Calculations on rhombohedral Ba2Br6RbTl in R3 with DFT-PBEsol yield a bulk elastic modulus of 16 GPa.
With RS-DDH, we obtain for cubic AsKSr in F-43m a computed electronic band gap of 1.89 eV.